Q: What does r2SCAN give for SrMg2AuGa (space group I4mm)?
A: The ΔH_f is -0.51 eV/atom.